DFT results

According to r2SCAN+rVV10 with the gap of HSE06, with independent particles, Pb2Ag2Te2Se in #166 has a k (film, λ = 365 nm) of 3.51 and a film n at 365 nm of 2.95.

At the r2SCAN, with independent particles level, Ta2WSi6 in C222 shows a k (film, λ = 365 nm) of 2.60 and a film n at 365 nm of 3.99.

At the r2SCAN, with independent particles level, MnB4 in #194 shows a k (film, λ = 365 nm) of 1.63 and a film n at 365 nm of 3.15.

According to r2SCAN, with independent particles, LuB12 in #225 has a k (film, λ = 365 nm) of 1.62 and a film n at 365 nm of 3.00.

At the r2SCAN with the gap of HSE06, with independent particles level, Ga2RuMoSi2 in #22 shows a k (film, λ = 365 nm) of 1.91 and a film n at 365 nm of 3.53.

At the r2SCAN with the gap of HSE06, with independent particles level, AlIn3LiGeSb3 in #31 shows a k (film, λ = 365 nm) of 3.19 and a film n at 365 nm of 3.67.

According to r2SCAN+rVV10, with independent particles, Ga2BiSb in I-42d has a k (film, λ = 365 nm) of 2.57 and a film n at 365 nm of 4.00.

At the r2SCAN, with independent particles level, Re2NbTi in #225 shows a k (film, λ = 365 nm) of 2.94 and a film n at 365 nm of 4.18.

According to r2SCAN with the gap of HSE06, with independent particles, Al2Ca3Sb4 in #58 has a k (film, λ = 365 nm) of 2.54 and a film n at 365 nm of 3.96.

At the r2SCAN with the gap of HSE06, with independent particles level, Ti3Sc2O9 in #15 shows a k (film, λ = 365 nm) of 0.00 and a film n at 365 nm of 2.48.

According to r2SCAN, with independent particles, Cr3O8 in #65 has a k (film, λ = 365 nm) of 2.15 and a film n at 365 nm of 1.42.

At the r2SCAN+rVV10 with the gap of HSE06, with independent particles level, Pb2Ag2Te2S in #166 shows a k (film, λ = 365 nm) of 3.19 and a film n at 365 nm of 3.22.

At the r2SCAN, with independent particles level, Au12Re3WTa8 in #99 shows a k (film, λ = 365 nm) of 2.57 and a film n at 365 nm of 2.56.

At the r2SCAN, with independent particles level, GaGe3Si4 in #25 shows a k (film, λ = 365 nm) of 1.91 and a film n at 365 nm of 4.71.

At the r2SCAN, with independent particles level, BeNi4W4B3 in #6 shows a k (film, λ = 365 nm) of 2.96 and a film n at 365 nm of 3.04.

At the r2SCAN with the gap of HSE06, with independent particles level, rock-salt CrN in #225 shows a k (film, λ = 365 nm) of 1.54 and a film n at 365 nm of 3.27.

According to r2SCAN, with independent particles, Dy2Se5 in #63 has a k (film, λ = 365 nm) of 0.88 and a film n at 365 nm of 2.52.

According to r2SCAN, with independent particles, Zr2C in P42/mnm has a k (film, λ = 365 nm) of 1.76 and a film n at 365 nm of 2.85.

According to r2SCAN with the gap of HSE06, with independent particles, AlReSi in #107 has a k (film, λ = 365 nm) of 0.98 and a film n at 365 nm of 5.01.

At the r2SCAN with the gap of HSE06, with independent particles level, CaGe3Si4 in #164 shows a k (film, λ = 365 nm) of 2.24 and a film n at 365 nm of 4.46.

At the r2SCAN, with independent particles level, Re3MoCN in #156 shows a k (film, λ = 365 nm) of 2.94 and a film n at 365 nm of 4.24.

At the r2SCAN, with independent particles level, Zn2Ir3OsTa2 in #134 shows a k (film, λ = 365 nm) of 3.29 and a film n at 365 nm of 3.74.

At the r2SCAN, with independent particles level, YAlSi in P63/mmc shows a k (film, λ = 365 nm) of 2.36 and a film n at 365 nm of 2.81.

According to r2SCAN with the gap of HSE06, with independent particles, Al4Ga4OsRu3 in #5 has a k (film, λ = 365 nm) of 2.13 and a film n at 365 nm of 3.89.

According to r2SCAN, with independent particles, Mn3Cu3S8 in #166 has a k (film, λ = 365 nm) of 1.87 and a film n at 365 nm of 1.97.

At the r2SCAN, with independent particles level, β-PbO2 in P42/mnm shows a k (film, λ = 365 nm) of 0.54 and a film n at 365 nm of 2.48.

At the r2SCAN, with independent particles level, ReMo3C4 in #187 shows a k (film, λ = 365 nm) of 2.91 and a film n at 365 nm of 3.89.

According to r2SCAN+U with the gap of HSE06, with independent particles, monoclinic WO2 in P21/c has a k (film, λ = 365 nm) of 0.99 and a film n at 365 nm of 2.88.

At the r2SCAN, with independent particles level, Mo2NbTa3C2N4 in #6 shows a k (film, λ = 365 nm) of 2.21 and a film n at 365 nm of 3.86.

According to r2SCAN with the gap of HSE06, with independent particles, In3Li2Si2Sb in #44 has a k (film, λ = 365 nm) of 2.84 and a film n at 365 nm of 4.13.

According to r2SCAN with the gap of HSE06, with independent particles, Ca6CBi2O in #225 has a k (film, λ = 365 nm) of 2.18 and a film n at 365 nm of 3.16.

At the r2SCAN, with independent particles level, IrOs2Re4 in #11 shows a k (film, λ = 365 nm) of 4.09 and a film n at 365 nm of 4.24.